Within DFT (r2SCAN), TiCs4O4 in I-4, No. 82 is found to have a magnetic moment of 0.00 μ_B/atom. Ag4Pt5B in Cm, No. 8 was studied in DFT (r2SCAN), where its magnetic moment equals 0.00 μ_B/atom. Bi2S3 in R-3m, No. 166 was studied in r2SCANh, where its magnetic moment equals 0.00 μ_B/atom. Within r2SCAN+rVV10, Pb26SiS27 in R3m is found to have a magnetic moment of 0.00 μ_B/atom. PtZnTe4 in P2/m, No. 10 was studied in r2SCAN+D4, where its magnetic moment equals 0.00 μ_B/atom. SiB6CP6 in R3m, No. 160 was studied in r2SCAN+rVV10, where its magnetic moment equals 0.00 μ_B/atom. Ni2MgO4 in P2/m, No. 10 was studied in r2SCAN+U, where its magnetic moment equals 0.00 μ_B/atom. Within r2SCAN+rVV10, Rb7BaSbTe3 in Immm is found to have a magnetic moment of 0.00 μ_B/atom. Within DFT (r2SCAN), Y3SrSi8CN13 in P3, No. 143 is found to have a magnetic moment of 0.00 μ_B/atom. Within r2SCAN+U, HgNiPt3O8 in R-3m is found to have a magnetic moment of 0.00 μ_B/atom. Be7H12F2 in P32 was studied in DFT (r2SCAN), where its magnetic moment equals 0.00 μ_B/atom. BiAl3Au2 in R-3m, No. 166 was studied in DFT (r2SCAN), where its magnetic moment equals 0.00 μ_B/atom.